According to r2SCAN+rVV10, a free-standing rutile (P42/mnm) TiO₂(100) slab with 6 cation layers (2×2 cell, with 3 × (O replaced by 2 F) on each face per 54 Å² cell) (remark: not checked against measurements) has a percent change in the distance between cation planes 1 and 2 with respect to the bulk (counting inward from each surface and averaging the two) of 10.5 %, a percent change in the distance between cation planes 2 and 3 with respect to the bulk (counting inward from each surface and averaging the two) of -0.1 % and a percent change in the distance between cation planes 3 and 4 with respect to the bulk (counting inward from each surface and averaging the two) of 0.6 %.

According to DD-PBE0 on HSE06 geometries, F on N's site next to a vacancy of Ga in wurtzite GaN in P63mc (charge +2, spin 3/2, about Cs symmetry, nucleus: Ga with 4 N at 1.93 to 1.94 Å, 1.94 Å from the atom with the most spin, mean of 2 alike) (remark: a state with opposed spins is lower; the ground state is unsure; the isotropic part lacks core polarization) has an A_iso(⁶⁹Ga) of -32.0 MHz and a ⁶⁹Ga anisotropic hyperfine parameter b (A∥ = a + 2b) of 1.17 MHz.

At the r2SCAN+SOC level, LaOs₂B₂ in Fddd (crystal structure from r²SCAN, cell edges a, b, c in order of increasing length) shows a G/A (ballistic) across (001) of 0.292 ×10¹⁵ S/m², a G/A (ballistic) across (100) of 0.184 ×10¹⁵ S/m², a G/A (ballistic) across (010) of 0.305 ×10¹⁵ S/m², a G/A (ballistic) across (110) of 0.231 ×10¹⁵ S/m², a G/A (ballistic) across (101) of 0.245 ×10¹⁵ S/m² and a G/A (ballistic) across (011) of 0.314 ×10¹⁵ S/m².

At the transition-state theory on optB88-vdW//r2SCAN+rVV10 level, octylphosphonic acid adsorbed on SiOCH, modeled as methylated amorphous SiO₂ with 2.8 Si-CH₃ and 1.4 OH per nm² (2.90 nm² of surface per supercell) (remark: not checked against measurements; one patch of a glass that a learned potential made; the slab may have a lower form) shows an Arrhenius E_des for intact molecular desorption at 250 °C of 1.65 eV, a log10(k_des/s⁻¹) for molecular desorption at 150 °C of 1.2, a log10(k_des/s⁻¹) for molecular desorption at 250 °C of 5.0, a log10(k_des/s⁻¹) for molecular desorption at 350 °C of 7.5 and a log10(k_des/s⁻¹) for molecular desorption at 450 °C of 9.3.

At the PBEsol on r2SCAN geometries level, dissolved W in CoSi2 in Fm-3m (rich limits set by the pure elements or spontaneous vacancies, ignoring other compounds) (remark: not checked against measurements) shows an equilibrium interstitial diffusion activation energy Q in the Co-rich limit, measured from its lowest-energy site of 3.47 eV and an equilibrium interstitial diffusion activation energy Q in the Si-rich limit, measured from its lowest-energy site of 3.04 eV.

According to HSE06 (partly with r2SCAN force constants) + T-matrix and Boltzmann transport, substitutional aluminum on the zinc site in indium gallium zinc oxide in R3m (modeled as ordered, q = +1 defects at 1E20/cm³, no phonon scattering by electrons or holes) (remark: the same calculation in r2SCAN missed its lab check on dopants that give free carriers; the defect's scattering is probably a little low; the real, disordered material conducts heat much less well) has a mean phonon scattering rate at 0.5 THz due solely to defect-induced IFC changes of 0.0063 ns⁻¹, a mean phonon scattering rate at 1 THz due solely to defect-induced IFC changes of 0.098 ns⁻¹, a mean phonon scattering rate at 1.5 THz due solely to defect-induced IFC changes of 0.60 ns⁻¹, a mean phonon scattering rate at 2 THz due solely to defect-induced IFC changes of 2.6 ns⁻¹, a mean phonon scattering rate at 3 THz due solely to defect-induced IFC changes of 18 ns⁻¹ and a mean phonon scattering rate at 4 THz due solely to defect-induced IFC changes of 27 ns⁻¹.

According to r2SCAN+rVV10, t-Hf₀.₅Zr₀.₅O₂:Y (P42/nmc) with 6.25% Y on the cation sublattice and 1.56% charge-compensating V_O on the O sublattice (Hf₁₅Zr₁₅Y₂O₆₃ SQS supercell, one configuration, matched to the polar phase's (111) plane at -1% biaxial strain, own lowest-energy orientation) (remark: the tetragonal cell is distorted, and is tetragonal only on average) has an effective coordination of Y atoms of 7.6, a mean bond length around Y of 2.309 angstrom, an effective coordination of Hf atoms of 6.6, a mean bond length around Hf of 2.130 angstrom, an effective coordination of Zr atoms of 6.8 and a mean bond length around Zr of 2.153 angstrom.

At the r2SCAN+rVV10 level, a C atom (in C4H10NSi; bonded to 3 H and C) of reacted SiH3(NEt2) (split into C4H10NSi (on Ru) and 3 × H (on Ru)) on clean Ru(0001) (at a coverage of 0.99/nm²) (remark: other products may be lower) shows a C–H bond length of 1.09 angstrom, an internuclear distance of the carbon-carbon bond of 1.52 angstrom and a height along the surface normal, measured from the adsorbate-free slab's topmost heavy atom of 4.4 angstrom.